DFT results

compound; space group; system; functional; calculated smallest valence-to-conduction band gap at the same k-point [eV]
ordered Zr0.75Ti0.25O2; No. 121; under biaxial strain of +1.5% in the (001) plane, other dimensions fixed; PBE; 3.354